First-principles data

harmonic transition-state theory on rev-vdW-DF2 gives the H-transfer step from adsorbed CH3C(CH3)NH to the Mo(111) surface, CH3C(CH3)NH* → CH3C(CH3)N* + H* (remark: this method missed its lab check on barriers) a log10(k_f/s⁻¹) at 200 °C of 4.6, a log10(k_f/s⁻¹) at 300 °C of 6.2, a log10(k_f/s⁻¹) at 400 °C of 7.3, a log10 of the reverse rate constant in s⁻¹ at 300 °C, per site at unit coverages of 1.1 and a log10 of the reactive uptake coefficient per gas-surface collision at T = 300 °C of 0.0.
harmonic transition-state theory on RPBE//rev-vdW-DF2 predicts that Ru(0001): cyclo[C(CH2CH3)CH2CH2CHCHCH]* → cyclo[C(CH2CH3)CH2CHCHCHCH]* + H* has a log10(k_f/s⁻¹) at 200 °C of 11.6, a log10(k_f/s⁻¹) at 300 °C of 11.8, a log10(k_f/s⁻¹) at 400 °C of 11.9, a log10 of the reverse rate constant in s⁻¹ at 300 °C, per site at unit coverages of 6.1 and a log10 of the reactive uptake coefficient per gas-surface collision at T = 300 °C of -3.1.